Cs2AuAsI6 [Fm-3m, #225] was studied in DFT-PBEsol, where its D_calc equals 5.641 g/cc, its average nearest-neighbor distance equals 3.110 Å, its unit-cell parameter a equals 11.52 Å and its average distance from the I site to its 2 nearest neighbors equals 2.881 Å.